Calculated properties

N vacancy close to the interface between SiO2 and the underlying Si3N4, 3-coordinated site (all Si) in amorphous Si3N4, 1.8 Å away from interface 1 by HISS (remark: one site in one model; shallow levels aren't counted; the defect moves or rebonds away from this site) -> stable charge with the Fermi level at the VBM of amorphous Si3N4 1 e, stable charge with the Fermi level at the CBM of amorphous Si3N4 -1 e